Simulation summary

Task: estimate the DFT (r2SCAN) result for the Zr_Hf–Cuᵢ pair in m-HfO₂ (charge -1) (remark: such values missed their lab check, which had only other elements).
Answer: initial-state ΔBE(Hf 4f) vs. defect-free crystal (single atom at r = 2.6 Å from defect center) -0.67 eV, initial-state ΔBE(Hf 4f) vs. defect-free crystal (single atom at r = 2.8 Å from defect center) -0.42 eV, initial-state ΔBE(Hf 4f) vs. defect-free crystal (single atom at r = 3.1 Å from defect center) -0.10 eV, initial-state ΔBE(Hf 4f) vs. defect-free crystal (single atom at r = 3.9 Å from defect center) -0.09 eV, initial-state ΔBE(Hf 4f) vs. defect-free crystal (single atom at r = 4.0 Å from defect center) -0.48 eV and initial-state ΔBE(Hf 4f) vs. defect-free crystal (single atom at r = 5.0 Å from defect center) -0.44 eV